First-principles data

LuSnO (P4/nmm), on the lattice of GdSnO by PBEsol+SOC => density of electronic states g(E) within roughly 0.2 eV on either side of the Fermi level 0.198 states/eV per atom
Ga2Pt2ScIn (P-3m1) by BLYP => density of electronic states g(E) within roughly 0.2 eV on either side of the Fermi level 0.467 states/eV per atom
Pd2PtLi (P4/mmm) by DFT (LDA) => density of electronic states g(E) within roughly 0.2 eV on either side of the Fermi level 0.807 states/eV per atom, mean magnitude of the group velocity on the Fermi surface 3.766 10⁵ m/s
CoPd2ZrSi4 (Pm) by DFT-HSE06 => density of electronic states g(E) within roughly 0.2 eV on either side of the Fermi level 0.233 states/eV per atom
Cu3Pt (P4/nmm), (001) in-plane biaxial strain of -2.4% by DFT-r2SCAN => density of electronic states g(E) within roughly 0.2 eV on either side of the Fermi level 0.486 states/eV per atom, direction-averaged in-plane stress σ_ip (positive for tension) -2.936 GPa
RuMn7 (I4/mmm), using the V7Ru cell parameters by LDA (VWN) => density of electronic states g(E) within roughly 0.2 eV on either side of the Fermi level 2.224 states/eV per atom, spin polarization around the Fermi energy 64.70 %, max. atomic spin moment m_s 2.009 μB
Ti4Si3Ge (P2/m), under uniaxial strain of +4.5% in the [100] direction by DFT-PBEsol => density of electronic states g(E) within roughly 0.2 eV on either side of the Fermi level 0.571 states/eV per atom, uniaxial stress σ (positive in tension) 4.772 GPa
Ti2NbZr3Ge4 (Amm2), (100) in-plane biaxial strain of -1.6% by DFT-r2SCAN => density of electronic states g(E) within roughly 0.2 eV on either side of the Fermi level 0.762 states/eV per atom, energy relative to the unstrained structure 7.488 meV/atom, direction-averaged in-plane stress σ_ip (positive for tension) -4.211 GPa
AgRh3Ir2 (P3m1) by optB88-vdW => density of electronic states g(E) within roughly 0.2 eV on either side of the Fermi level 1.354 states/eV per atom
CaLa2Ni4Ga2 (C2/m), +2.25% shear strain between [001] and [010] by TASK => density of electronic states g(E) within roughly 0.2 eV on either side of the Fermi level 0.561 states/eV per atom
Ga2Au3 (P-3m1) by DFT-HSE06 => density of electronic states g(E) within roughly 0.2 eV on either side of the Fermi level 0.234 states/eV per atom
Ag3Pt5 (Amm2), (001) in-plane biaxial strain of +0.5% by DFT-HSE06 => density of electronic states g(E) within roughly 0.2 eV on either side of the Fermi level 0.576 states/eV per atom